Calculated properties

formula  symmetry  theory  calculated band gap [eV]  lab value
Ag₅Au₃Hg₄P₈  P2/m  HSE  0.3  -
PbF₄  I4/mmm  HSE  4.2  -
LaRhO₃  Pnma  DD-r2SCANH with spin-orbit coupling  1.7  band gap 1.35 eV
RaBa₂Cl₆  Immm  DD-r2SCANH with spin-orbit coupling  8.5  -